DFT results

Within GGA-PBEsol, BaLaZr2O5 (barium lanthanum zirconium oxide) (P4/mmm) is found to have a density of states within about 0.2 eV of the Fermi level of 0.254 states/eV per atom, a shear modulus (Hill average) of 75.01 GPa, a Young's modulus (Hill average) of 192.1 GPa, an elastic constant C11 of 354.1 GPa, an elastic constant C12 of 115.0 GPa and an elastic constant C13 of 65.22 GPa.
Ta2VCo2Ru intermetallic (C2/m) was studied in PBEsol+SOC, where its density of states within about 0.2 eV of the Fermi level equals 1.072 states/eV per atom.